Simulation summary

* wurtzite AlN:Sc with 25% cation substitution and Sc columns running along the c axis, σ = 0, Al36Sc12N48 supercell: r2SCAN+rVV10 average Born effective charge of Al perpendicular to the c axis 2.61 e, mean c-axis Born effective charge of Al 2.67 e, average Born effective charge of Sc perpendicular to the c axis 3.02 e, mean c-axis Born effective charge of Sc 3.31 e, average Born effective charge of N perpendicular to the c axis -2.72 e, mean c-axis Born effective charge of N -2.83 e
* Pca2_1 HfO2 with 12.5 cat.% Al filling consecutive cation layers one by one along the a axis and compensating V_O on 3.12% of O sites, σ = 0, Hf28Al4O62 supercell: r2SCAN+rVV10 average Z*_Born(Al) 3.24 e, average Z*_Born(Hf) 5.10 e, average Z*_Born(O) -2.51 e
* zinc- and molybdenum-codoped wurtzite AlN, with 6.25% and 2.08% of cation sites occupied, respectively, σ = 0, single SQS configuration, Al44Zn3MoN48: r2SCAN+rVV10 average Born effective charge of Al perpendicular to the c axis 2.57 e, mean c-axis Born effective charge of Al 2.73 e, average Born effective charge of Zn perpendicular to the c axis 1.76 e, mean c-axis Born effective charge of Zn 1.88 e, average Born effective charge of Mo perpendicular to the c axis 3.33 e, mean c-axis Born effective charge of Mo 4.60 e
* tetragonal (P42/nmc) ZrO2 with Al on 12.5% of the cation sites and Ta on 12.5% of the cation sites, stress-free, one quasi-random Zr24Al4Ta4O64 cell: r2SCAN+rVV10 (remark: the tetragonal cell is distorted, and is tetragonal only on average; the cell is held, and may deform if free) average Z*_Born(Al) 3.40 e, average Z*_Born(Zr) 5.34 e, average Z*_Born(Ta) 6.26 e, average Z*_Born(O) -2.61 e
* Y-substituted wurtzite Al0.75Sc0.25N (8.33% cation-site substitution), (0001) film, 0% epitaxial strain, one Al32Sc12Y4N48 SQS supercell: r2SCAN+rVV10 average Born effective charge of Al perpendicular to the c axis 2.63 e, mean c-axis Born effective charge of Al 2.74 e, average Born effective charge of Y perpendicular to the c axis 3.20 e, mean c-axis Born effective charge of Y 3.35 e, average Born effective charge of Sc perpendicular to the c axis 3.01 e, mean c-axis Born effective charge of Sc 3.29 e
* ZrO2 in the polar orthorhombic Pca2_1 structure with Al replacing 3.12% and Sc replacing 3.12% of the cations, charge-balanced by vacancies on 1.56% of the O sites, σ = 0, single SQS configuration, Zr30AlScO63: r2SCAN+rVV10 average Z*_Born(Al) 3.34 e, average Z*_Born(Zr) 5.34 e, average Z*_Born(Sc) 4.02 e, average Z*_Born(O) -2.66 e
* Al-doped, O-deficient tetragonal HfO2 (P42/nmc) with Al on 6.25% of cation sites and compensating vacancies on 1.56% of O sites, in-plane lattice fixed to the polar phase's (111) plane at -1% biaxial strain, most stable orientation of this phase, one Hf30Al2O63 special quasirandom structure: r2SCAN+rVV10 (remark: the tetragonal cell is distorted, and is tetragonal only on average) average Z*_Born(Al) 3.09 e, average Z*_Born(Hf) 5.16 e, average Z*_Born(O) -2.56 e
* t-phase (P42/nmc) HfO2 with Al and Gd dopants on 3.12% and 3.12% of the cation sites and compensating vacancies on 1.56% of the O sublattice, σ = 0, single SQS configuration, Hf30AlGdO63: r2SCAN+rVV10 (remark: the tetragonal cell is distorted, and is tetragonal only on average) average Z*_Born(Al) 2.93 e, average Z*_Born(Hf) 5.20 e, average Z*_Born(Gd) 4.03 e, average Z*_Born(O) -2.59 e